When monolayer PtSe2 on a polar monolayer of CuBiP2S6 (√3×√3 on 1×1 cells, rotated by 30°, the polar layer strained to fit, as the polar layer's dipole switches from away from PtSe2 to toward it) is calculated with rev-vdW-DF2 (remark: not checked against measurements; sensitive to the choice of valence shells), the energy difference per unit area (final minus initial) is -1.84 meV/Å².